Q: What does rev-vdW-DF2 give for Mo(PF3)2* → Mo(PF3)* + PF3* on Si-terminated Mo5Si3(110) (remark: an earlier saddle may be higher)?
A: The Mo-P distance in the transition state (breaking bond) is 5.71 Å, the magnitude of the transition state's imaginary frequency (rigid slab) is 17 cm-1, the net Bader charge on the adsorbate in the transition state is -0.19 e and the zero-point correction to the forward barrier is -0.02 eV.